Relaxed structures from a DFT study of an extra B atom in amorphous TiN

They can include metastable forms, forms that only their symmetry keeps from distorting, and reference structures, such as a clean host or a free molecule. Many lattices were held, and may come from another functional. Learned potentials proposed many of the starting structures, and made any amorphous part.

A cell of the glass with one added B atom (1 B, 60 N and 60 Ti atoms), relaxed in r2SCAN:
121
Lattice="11.0382 0.2259 -0.02 0.2262 10.638 0.0944 -0.0245 0.095 10.9159" pbc="T T T"
Ti 9.213 7.753 0.322
N 7.259 8.878 0.254
Ti 5.428 9.938 0.308
N 3.605 0.639 0.428
Ti 6.389 4.504 0.367
N 2.206 4.026 0.552
N 10.227 5.904 0.563
Ti 3.199 7.801 0.692
N 1.622 8.89 0.704
N 9.707 9.702 0.653
Ti 1.786 0.159 0.903
Ti 10.045 1.02 0.878
N 5.167 2.954 0.93
Ti 1.317 5.713 0.915
Ti 6.417 7.248 1.142
N 10.625 3.029 1.257
N 7.878 3.906 1.569
Ti 3.837 4.453 1.611
N 4.837 8.421 1.715
Ti 11.176 9.047 1.911
N 2.959 6.319 1.975
Ti 7.938 10.022 2.008
N 5.583 5.439 2.094
N 8.111 6.926 2.098
Ti 4.126 1.571 2.208
Ti 6.712 2.333 2.196
Ti 1.311 3.202 2.342
N 5.937 0.387 2.38
N 8.521 1.298 2.392
N 0.644 10.654 2.498
Ti 10.045 6.336 2.558
Ti 9.375 3.115 2.709
N 0.796 5.05 2.793
N 3.268 3.321 3.068
Ti 7.372 5.259 3.075
Ti 4.556 6.823 3.14
N 11.1 7.838 3.402
Ti 5.086 9.55 3.371
Ti 9.911 0.378 3.632
Ti 1.752 6.656 3.687
N 8.838 9.531 3.709
N 2.865 8.425 3.783
N 3.468 0.58 3.86
N 9.317 4.798 3.858
N 0.566 2.317 4.07
Ti 5.016 3.854 4.139
Ti 7.594 7.953 4.056
N 6.809 3.023 4.156
Ti 7.238 0.831 4.295
Ti 2.059 10.099 4.294
Ti 0.287 4.321 4.64
Ti 2.626 2.443 4.681
N 5.624 7.967 4.687
B 9.059 5.951 4.755
N 3.853 5.91 4.896
Ti 10.164 8.535 5.087
N 8.927 1.506 5.152
N 11.183 10.402 5.22
N 1.111 5.978 5.348
Ti 8.435 3.71 5.457
Ti 3.724 8.161 5.536
N 4.462 2.593 5.632
Ti 10.728 1.96 5.699
Ti 5.65 6.107 5.683
Ti 4.206 0.448 5.791
N 8.379 8.457 6.08
N 2.685 9.845 6.119
N 6.266 0.48 6.225
N 2.084 3.574 6.194
N 10.303 3.953 6.347
Ti 6.464 8.939 6.446
Ti 6.258 2.576 6.455
Ti 2.673 5.622 6.546
Ti 7.973 6.492 6.628
N 7.036 4.591 6.693
Ti 10.789 6.129 6.725
N 11.115 8.18 6.93
Ti 8.206 0.401 7.035
Ti 0.719 9.872 7.052
N 3.101 7.474 7.334
N 0.593 1.331 7.455
Ti 3.663 2.955 7.502
N 6.132 7.043 7.53
N 8.323 2.299 7.606
Ti 0.792 3.416 7.689
N 3.657 0.74 7.8
N 4.012 4.966 7.993
Ti 3.486 9.364 7.977
Ti 8.865 4.209 8.066
N 1.126 5.443 8.138
N 9.206 6.251 8.083
Ti 9.419 8.424 8.112
Ti 5.576 0.219 8.274
N 5.46 2.695 8.345
N 7.478 9.556 8.298
Ti 6.011 4.871 8.465
Ti 1.375 7.482 8.533
N 9.951 10.362 8.451
Ti 1.891 0.926 8.831
N 1.786 9.51 8.843
Ti 10.014 1.646 8.905
Ti 4.311 6.843 8.851
N 2.424 2.83 9.144
Ti 7.2 2.304 9.269
N 10.422 3.712 9.287
Ti 6.623 8.051 9.315
Ti 2.521 4.835 9.457
N 4.86 9.03 9.464
N 7.56 4.254 9.649
Ti 10.574 5.884 9.551
N 10.701 7.881 9.689
Ti 11.206 9.765 10.002
Ti 8.223 10.392 10.047
N 6.082 0.833 10.126
N 2.709 6.716 10.141
Ti 4.51 2.179 10.224
N 5.928 6.371 10.264
N 0.509 0.913 10.38
N 8.665 1.777 10.493
Ti 0.832 2.939 10.567
Ti 9.075 3.731 10.879

A cell of the glass with one added B atom (1 B, 60 N and 60 Ti atoms), relaxed in r2SCAN:
121
Lattice="11.0382 0.2259 -0.02 0.2262 10.638 0.0944 -0.0245 0.095 10.9159" pbc="T T T"
Ti 9.273 7.766 0.149
N 7.234 9.021 0.338
N 3.501 0.818 0.418
Ti 6.328 4.575 0.375
Ti 3.245 7.95 0.353
Ti 5.319 10.036 0.383
N 2.141 4.043 0.488
N 10.113 5.88 0.522
N 9.705 9.713 0.621
N 1.546 8.781 0.729
Ti 1.274 5.795 0.812
Ti 10.073 1.043 0.86
N 5.153 2.998 0.912
Ti 1.785 0.044 0.956
N 10.642 3.044 1.164
Ti 6.453 7.415 1.338
N 7.838 3.98 1.525
Ti 3.786 4.501 1.538
N 4.738 8.418 1.617
N 2.844 6.373 1.836
Ti 11.066 9.045 1.93
Ti 7.902 10.122 1.977
Ti 6.692 2.382 2.146
N 5.503 5.428 2.12
Ti 4.136 1.64 2.159
N 5.869 0.426 2.282
Ti 1.27 3.295 2.271
N 8.513 1.365 2.37
Ti 9.925 6.272 2.465
N 8.027 7.02 2.463
N 0.6 10.646 2.471
Ti 9.362 3.176 2.565
N 0.714 5.084 2.709
Ti 4.325 6.879 2.939
N 3.236 3.375 3.036
Ti 7.28 5.264 3.137
Ti 4.75 9.636 3.183
N 10.868 7.845 3.487
Ti 9.916 0.485 3.614
Ti 1.549 6.717 3.588
N 3.286 0.544 3.707
N 2.995 8.288 3.815
N 8.634 9.665 3.764
N 9.245 4.793 3.861
N 0.515 2.369 3.968
N 6.759 3.078 4.101
Ti 4.934 4.029 4.115
Ti 7.231 8.139 4.141
Ti 7.277 0.814 4.274
Ti 2.069 9.927 4.406
Ti 0.176 4.318 4.542
Ti 2.603 2.369 4.594
B 5.787 6.288 4.769
N 5.622 9.316 4.868
N 4.382 5.886 4.964
Ti 10.036 8.752 5.042
N 8.94 1.547 5.155
N 11.218 10.447 5.232
Ti 8.501 3.543 5.281
N 1.219 5.859 5.252
N 4.439 2.486 5.478
Ti 4.06 7.986 5.512
Ti 4.318 0.302 5.624
Ti 10.827 1.948 5.668
N 8.287 8.07 5.89
N 2.917 9.691 6.062
N 6.382 0.531 6.234
Ti 6.207 2.52 6.215
N 2.115 3.435 6.176
N 10.307 3.993 6.293
Ti 2.803 5.564 6.492
Ti 7.534 6.328 6.521
N 7.198 4.33 6.575
Ti 6.581 9.057 6.607
Ti 10.841 6.155 6.7
N 11.06 8.137 6.85
Ti 8.314 0.447 7.042
Ti 0.497 9.852 7.161
N 3.219 7.364 7.297
Ti 3.624 2.759 7.41
N 0.608 1.286 7.463
N 3.635 0.676 7.712
N 8.46 2.209 7.703
Ti 0.803 3.374 7.654
Ti 8.935 4.111 7.922
N 3.97 4.829 7.937
N 9.15 6.192 7.876
N 6.301 6.783 7.934
Ti 3.535 9.274 7.925
N 1.141 5.405 8.04
Ti 5.904 4.538 8.108
Ti 9.352 8.35 8.081
Ti 5.569 0.463 8.176
N 5.489 2.553 8.19
N 7.454 9.622 8.324
Ti 1.406 7.427 8.453
N 9.94 10.321 8.487
Ti 1.915 0.838 8.804
N 1.775 9.432 8.758
Ti 10.07 1.608 8.921
Ti 4.399 6.759 8.88
N 2.452 2.761 9.104
N 10.453 3.675 9.241
Ti 7.229 2.317 9.295
Ti 7.71 6.151 9.342
Ti 2.534 4.772 9.4
N 7.435 4.252 9.521
Ti 10.53 5.83 9.48
Ti 6.473 8.35 9.502
N 10.728 7.826 9.625
N 4.542 8.823 9.724
N 2.692 6.627 10.05
Ti 0.194 9.49 10.03
Ti 8.249 10.422 10.038
N 6.021 0.878 10.109
Ti 4.485 2.203 10.228
N 0.557 0.842 10.393
N 8.677 1.764 10.483
Ti 0.854 2.875 10.523
N 6.177 6.591 10.567
Ti 9.083 3.793 10.813

A cell of the glass with one added B atom (1 B, 60 N and 60 Ti atoms), relaxed in r2SCAN:
121
Lattice="10.8722 -0.0837 -0.251 -0.084 10.8625 -0.0064 -0.2548 -0.0073 11.0238" pbc="T T T"
N 6.96 6.17 -0.068
N 3.799 8.024 -0.055
N 0.964 8.433 -0.009
Ti 5.528 4.787 0.345
N 0.097 0.615 0.415
Ti 7.293 10.485 0.352
N 5.655 0.493 0.575
Ti 10.232 2.516 0.627
N 9.343 4.401 0.622
Ti 10.425 9.384 0.611
N 3.615 3.84 0.727
N 8.444 1.548 0.818
Ti 4.166 1.838 0.794
N 1.389 5.7 1.149
N 2.865 0.087 1.236
Ti 2.527 8.902 1.229
N 5.988 3.01 1.305
Ti 5.372 7.634 1.258
N 9.429 7.624 1.258
Ti 1.836 3.886 1.466
Ti 8.1 6.115 1.669
Ti 7.855 3.36 1.808
N 4.885 5.865 2.055
Ti 1.027 0.573 2.217
Ti 0.22 6.763 2.162
N 10.168 10.15 2.423
Ti 6.121 1.178 2.508
N 6.971 7.641 2.508
N 0.489 2.543 2.637
Ti 4.535 3.878 2.635
N 7.381 10.359 2.58
Ti 8.96 0.798 2.656
Ti 3.009 6.278 2.712
N 4.174 8.894 2.655
N 1.632 7.835 2.801
Ti 8.651 8.722 2.771
N 4.118 1.96 2.999
Ti 3.708 0.002 3.103
N 8.081 5.01 3.3
Ti 10.069 3.802 3.415
N 2.697 4.42 3.398
N 7.623 2.153 3.474
Ti 5.929 9.134 3.505
Ti 6.231 6.118 3.69
N -0.043 5.669 3.776
Ti 2.268 2.543 3.854
N 1.813 10.605 3.916
Ti 2.668 8.578 4.343
N 5.536 0.201 4.364
N 5.534 4.199 4.351
N 9.433 8.24 4.522
Ti -0.142 9.995 4.544
Ti 7.428 3.675 4.678
Ti 9.298 6.256 4.697
N 3.349 6.738 4.711
N 9.377 0.451 4.821
N 6.05 7.777 4.944
Ti 7.404 0.766 5.01
Ti 4.908 2.182 5.03
Ti 1.335 6.096 5.135
N 9.491 3.512 5.275
Ti 3.888 4.876 5.29
N 1.401 2.065 5.516
Ti 2.296 0.173 5.812
Ti 10.453 1.865 5.826
N 3.545 9.335 6.018
N 6.857 2.37 6.154
Ti 4.547 7.474 6.241
N 7.721 5.76 6.334
Ti 7.434 8.244 6.278
N 2.191 4.802 6.398
Ti 5.068 10.551 6.42
N -0.162 6.369 6.464
N 0.364 10.516 6.481
N 3.968 1.343 6.603
Ti 0.128 8.366 6.623
N 7.149 10.354 6.686
Ti 9.22 10.384 6.797
Ti 2.471 2.857 6.906
N 5.145 5.464 6.86
B 6.458 6.122 7.077
Ti 8.528 3.626 7.173
N 9.225 8.406 7.299
Ti 0.613 4.947 7.627
Ti 9.2 6.35 7.6
N 9.413 1.528 7.677
Ti 7.418 1.35 7.796
N 6.447 7.461 7.854
Ti 3.313 5.551 8.007
Ti 3.079 9.218 7.958
N 3.646 7.432 8.21
Ti 5.344 3.828 8.29
N 1.134 8.637 8.332
Ti 0.97 10.755 8.32
N 9.78 4.446 8.497
N 4.843 10.258 8.466
Ti 3.739 1.108 8.575
N 1.876 1.95 8.696
Ti 6.707 9.586 8.662
N 7.22 3.305 8.845
Ti -0.009 2.71 8.911
Ti 10.265 8.407 9.139
N 1.655 5.57 9.245
N 7.271 0.518 9.543
N 4.539 5.155 9.545
Ti 9.434 0.415 9.637
N 9.233 6.666 9.588
Ti 5.157 7.159 9.589
N 2.567 10.48 9.553
N 4.658 2.445 9.68
Ti 2.726 3.604 9.846
Ti 2.009 7.478 9.777
Ti 8.11 4.824 9.978
N 8.788 9.476 10.17
Ti 0.04 5.166 10.403
Ti 6.502 2.158 10.457
Ti 4.325 9.973 10.459
Ti 1.601 1.035 10.618
Ti 7.975 7.713 10.636
N 6.079 8.773 10.605
N 0.753 3.244 10.746

A cell of the glass after its guest was taken out (60 N and 60 Ti atoms), relaxed in r2SCAN:
120
Lattice="10.8722 -0.0837 -0.251 -0.084 10.8625 -0.0064 -0.2548 -0.0073 11.0238" pbc="T T T"
N 6.909 6.205 -0.08
N 3.756 8.032 -0.001
N 0.932 8.414 0.006
Ti 5.487 4.814 0.315
N 0.091 0.606 0.39
Ti 7.271 10.541 0.394
N 5.648 0.53 0.617
Ti 10.207 2.518 0.618
N 9.3 4.382 0.556
Ti 10.389 9.388 0.582
N 3.609 3.848 0.719
Ti 4.15 1.843 0.823
N 8.435 1.566 0.873
N 2.911 0.047 1.203
N 1.357 5.693 1.164
N 9.399 7.62 1.226
N 6.002 3.048 1.286
Ti 5.376 7.675 1.284
Ti 2.486 8.885 1.261
Ti 1.824 3.875 1.454
Ti 8.064 6.157 1.65
Ti 7.847 3.372 1.849
N 4.875 5.878 2.046
Ti 1.049 0.557 2.185
Ti 0.223 6.794 2.165
N 10.179 10.166 2.399
Ti 6.147 1.183 2.539
N 0.48 2.522 2.624
Ti 4.55 3.884 2.621
N 6.973 7.634 2.558
N 7.381 10.363 2.607
Ti 8.977 0.806 2.688
Ti 3.015 6.253 2.717
N 4.216 8.885 2.693
Ti 8.659 8.729 2.753
N 1.657 7.803 2.866
N 4.154 1.955 2.998
Ti 3.745 -0.007 3.097
N 8.116 5.007 3.251
Ti 10.104 3.769 3.397
N 2.701 4.394 3.377
N 7.64 2.186 3.501
Ti 5.966 9.119 3.581
Ti 6.185 6.128 3.737
Ti 2.29 2.512 3.82
N -0.018 5.64 3.761
N 1.856 10.589 3.894
N 5.536 4.193 4.341
N 5.565 0.208 4.397
N 9.564 8.208 4.411
Ti 2.767 8.56 4.357
Ti -0.112 9.956 4.502
Ti 9.301 6.23 4.644
N 3.406 6.714 4.734
N 9.377 0.392 4.815
Ti 7.469 3.808 4.751
Ti 7.422 0.816 5.035
Ti 4.936 2.202 5.014
N 6.134 7.697 5.049
Ti 1.339 6.104 5.113
N 9.58 3.364 5.205
Ti 3.84 4.844 5.279
N 1.43 2.017 5.483
Ti 2.305 0.148 5.795
Ti 10.495 1.791 5.818
N 8.081 5.406 6.107
N 3.609 9.298 6.052
N 6.878 2.403 6.166
Ti 4.629 7.341 6.346
N 2.142 4.77 6.37
N -0.125 6.376 6.44
Ti 5.058 10.591 6.445
Ti 7.31 8.326 6.472
N 0.367 10.495 6.457
N 3.965 1.357 6.599
Ti 0.123 8.369 6.621
N 4.894 5.337 6.849
N 7.134 10.399 6.758
Ti 9.209 10.382 6.788
Ti 2.439 2.833 6.9
Ti 8.56 3.635 7.137
N 9.207 8.386 7.216
Ti 9.166 6.306 7.484
Ti 0.592 4.931 7.608
N 9.424 1.511 7.671
Ti 7.422 1.39 7.822
Ti 3.254 5.552 8.032
N 6.414 7.75 8.032
Ti 3.091 9.212 7.967
Ti 5.341 3.909 8.193
N 3.627 7.416 8.245
N 1.128 8.632 8.328
Ti 0.959 10.739 8.304
N 9.78 4.443 8.487
N 4.796 10.299 8.508
Ti 3.735 1.132 8.585
N 1.864 1.944 8.69
N 7.198 3.364 8.804
Ti 6.647 9.699 8.764
Ti -0.006 2.7 8.905
Ti 10.244 8.367 9.116
N 1.611 5.579 9.248
N 4.515 5.145 9.519
N 9.177 6.665 9.524
Ti 5.213 7.209 9.543
Ti 9.448 0.408 9.614
N 7.287 0.609 9.599
N 2.532 10.481 9.551
N 4.648 2.439 9.686
Ti 2.724 3.598 9.846
Ti 1.993 7.491 9.795
Ti 8.096 4.867 9.943
N 8.763 9.482 10.114
Ti 6.466 2.225 10.442
Ti 0.017 5.172 10.398
Ti 4.242 10.012 10.534
Ti 1.604 1.034 10.608
Ti 7.938 7.732 10.58
N 0.738 3.245 10.733
N 6.031 8.826 10.67

A cell of the glass after its guest was taken out (60 N and 60 Ti atoms), relaxed in r2SCAN:
120
Lattice="10.8722 -0.0837 -0.251 -0.084 10.8625 -0.0064 -0.2548 -0.0073 11.0238" pbc="T T T"
N 6.917 6.22 -0.068
N 3.791 8.013 -0.059
Ti 5.521 4.822 0.323
N 0.073 0.622 0.386
Ti 7.275 10.548 0.443
Ti 10.202 2.54 0.625
N 9.328 4.419 0.584
Ti 10.415 9.375 0.566
N 5.664 0.531 0.684
N 3.619 3.887 0.709
Ti 4.17 1.877 0.8
N 8.409 1.608 0.915
N 2.901 0.098 1.193
N 1.36 5.685 1.151
N 9.386 7.653 1.197
Ti 2.5 8.914 1.176
N 6 3.065 1.33
Ti 5.377 7.694 1.281
Ti 1.831 3.861 1.464
Ti 8.058 6.198 1.66
Ti 7.846 3.429 1.892
N 4.868 5.909 2.049
Ti 0.196 6.8 2.118
Ti 1.034 0.589 2.192
N 10.17 10.187 2.377
Ti 6.131 1.245 2.614
N 0.443 2.535 2.645
Ti 4.573 3.909 2.632
Ti 2.962 6.265 2.627
N 6.972 7.668 2.582
Ti 8.987 0.842 2.699
N 1.62 7.878 2.737
Ti 8.664 8.758 2.749
N 4.222 8.95 2.656
N 7.385 10.396 2.665
Ti 3.744 0.036 3.053
N 4.16 1.997 3.066
N 2.695 4.414 3.348
N 8.106 5.059 3.273
Ti 10.111 3.794 3.399
N 7.654 2.227 3.521
Ti 5.958 9.148 3.574
N -0.045 5.687 3.731
Ti 6.154 6.165 3.731
Ti 2.313 2.521 3.843
N 1.847 10.65 3.885
Ti 2.686 8.643 4.236
N 5.561 0.258 4.433
N 5.536 4.313 4.384
N 9.569 8.238 4.402
Ti -0.11 9.984 4.486
Ti 9.284 6.268 4.644
N 3.309 6.773 4.617
N 9.38 0.413 4.819
Ti 7.471 3.856 4.77
Ti 7.423 0.852 5.035
Ti 1.29 6.147 5.083
N 6.069 7.745 5.104
Ti 4.95 2.361 5.239
N 9.592 3.387 5.209
Ti 3.731 4.845 5.177
N 1.462 2.035 5.523
Ti 2.295 0.16 5.819
Ti 10.512 1.808 5.805
N 3.511 9.312 6
N 8.062 5.416 6.143
Ti 4.396 7.52 6.12
N 6.953 2.406 6.186
N 2.059 4.806 6.29
N -0.143 6.386 6.435
N 0.369 10.499 6.45
Ti 5.062 10.578 6.417
N 3.937 1.293 6.623
Ti 7.291 8.294 6.556
Ti 0.119 8.379 6.592
N 4.418 3.959 6.842
N 7.129 10.384 6.773
Ti 9.206 10.374 6.765
Ti 2.52 2.89 6.911
Ti 8.572 3.634 7.139
N 9.217 8.38 7.193
Ti 9.169 6.308 7.493
Ti 0.636 4.964 7.612
N 9.463 1.491 7.656
Ti 7.462 1.376 7.853
Ti 3.378 5.456 7.889
Ti 3.098 9.191 7.975
N 3.726 7.365 8.104
N 6.592 7.734 8.214
N 1.157 8.612 8.289
Ti 0.959 10.725 8.305
Ti 5.367 3.651 8.465
N 9.807 4.439 8.475
N 4.794 10.273 8.518
Ti 3.688 1.077 8.603
N 1.851 1.94 8.685
Ti 6.643 9.715 8.796
Ti -0.004 2.706 8.904
N 7.288 3.304 8.857
Ti 10.289 8.34 9.1
N 1.711 5.55 9.23
N 4.63 5.148 9.438
N 9.218 6.641 9.531
Ti 9.486 0.372 9.594
N 7.333 0.579 9.638
Ti 5.203 7.211 9.551
N 2.523 10.457 9.566
Ti 2.048 7.448 9.736
N 4.649 2.355 9.763
Ti 2.635 3.638 9.871
Ti 8.112 4.852 9.976
N 8.813 9.454 10.073
Ti 0.05 5.169 10.394
Ti 7.935 7.731 10.515
Ti 4.27 10.021 10.539
Ti 1.592 1.033 10.614
Ti 6.572 2.179 10.576
N 0.723 3.245 10.741
N 6.043 8.85 10.699
N 0.704 8.393 10.972

A cell of the glass with one added B atom (1 B, 60 N and 60 Ti atoms), relaxed in r2SCAN:
121
Lattice="10.8722 -0.0837 -0.251 -0.084 10.8625 -0.0064 -0.2548 -0.0073 11.0238" pbc="T T T"
N 1.07 8.424 0.199
Ti 5.559 4.758 0.251
Ti 7.438 10.533 0.438
N 0.046 0.571 0.497
N 5.769 0.489 0.632
Ti 4.324 1.839 0.629
N 3.615 3.794 0.648
Ti 10.182 2.499 0.657
Ti 10.368 9.305 0.777
Ti 2.929 9.412 0.788
N 9.57 4.648 0.889
N 1.533 5.784 0.881
N 8.44 1.549 0.96
Ti 5.305 7.73 1.122
N 6.002 3.029 1.292
N 9.277 7.627 1.297
N 2.756 0.592 1.363
Ti 1.849 3.877 1.399
Ti 7.945 6.17 1.614
Ti 10.724 6.303 1.648
B 1.397 8.18 1.631
Ti 7.848 3.46 1.884
N 4.826 5.903 1.888
Ti 0.959 0.541 2.294
N 4.22 9.16 2.346
Ti 2.886 6.224 2.352
N 6.805 7.703 2.446
Ti 6.127 1.252 2.583
Ti 4.534 3.908 2.577
N 10.072 10.122 2.552
N 0.523 2.54 2.66
N 7.351 10.403 2.693
Ti 8.963 0.834 2.788
Ti 8.513 8.739 2.844
Ti 3.705 0.119 3.145
N 4.176 2.05 3.136
N 2.643 4.421 3.232
Ti 10.119 3.817 3.323
N 7.942 5.132 3.305
N 7.605 2.237 3.534
N 10.73 5.671 3.466
Ti 5.852 9.219 3.463
Ti 6.047 6.205 3.639
Ti 2.28 8.586 3.64
Ti 2.282 2.561 3.864
N 1.804 10.653 3.96
N 5.452 4.373 4.337
N 3.107 6.845 4.313
N 5.524 0.278 4.42
N 8.789 8.114 4.63
Ti -0.045 9.988 4.64
Ti 7.376 3.848 4.723
Ti 9.114 6.18 4.793
N 9.397 0.454 4.901
N 0.825 8.252 4.893
Ti 3.598 4.906 5.047
Ti 1.152 6.317 5.03
N 5.912 7.853 5.001
Ti 7.396 0.831 5.05
Ti 4.909 2.407 5.222
N 9.568 3.467 5.16
N 1.452 2.034 5.537
Ti 10.487 1.92 5.807
Ti 4.191 7.658 5.773
Ti 2.333 0.168 5.905
N 3.471 9.399 6.056
N 6.906 2.406 6.193
N 2.001 4.897 6.248
N 7.95 5.371 6.192
N 10.572 6.311 6.292
Ti 7.462 8.283 6.258
Ti 5.05 10.569 6.417
N 3.952 1.295 6.641
N 0.484 10.436 6.61
N 4.362 4.018 6.742
N 7.194 10.339 6.709
Ti 0.283 8.327 6.812
Ti 9.308 10.386 6.775
Ti 2.545 2.941 6.881
Ti 8.504 3.703 7.15
N 9.384 8.444 7.363
N 9.48 1.478 7.63
Ti 0.568 4.965 7.561
Ti 8.942 6.473 7.676
N 4.189 7.245 7.67
Ti 7.506 1.345 7.827
Ti 3.361 5.51 7.817
N 7.052 7.626 8.213
Ti 3.289 8.916 8.233
Ti 5.346 3.609 8.359
N 4.938 10.234 8.411
N 9.755 4.434 8.46
N 1.319 8.431 8.537
Ti 1.139 10.616 8.464
Ti 3.689 1.022 8.616
N 1.85 1.887 8.644
Ti 6.901 9.62 8.689
N 7.277 3.287 8.807
Ti -0.004 2.659 8.885
N 1.695 5.483 9.125
Ti 10.404 8.352 9.238
Ti 5.406 7.062 9.349
N 4.636 5.12 9.365
Ti 9.559 0.352 9.628
N 7.411 0.539 9.596
N 9.484 6.619 9.64
N 4.716 2.325 9.7
Ti 2.659 3.574 9.779
N 2.689 10.498 9.839
Ti 8.185 4.678 10.021
N 8.895 9.434 10.162
Ti 2.004 7.107 10.3
Ti 4.706 9.972 10.328
Ti 0.024 5.065 10.379
Ti 7.993 7.662 10.438
N 3.734 8.035 10.386
Ti 6.731 2.17 10.54
N 6.249 8.791 10.642
Ti 1.501 1.132 10.683
N 0.745 3.166 10.714
N 6.727 6.118 10.846
